- Rb2HfCl6 (P-3m1): r2SCAN-L (remark: doubtful) direction-averaged hole mass mh (harmonic mean) 1.762 m0
- hexagonal MgCo₆P₄ (P-6m2, No. 187): DFT (r2SCAN) electron-phonon resistivity at 300 K 64 μΩ·cm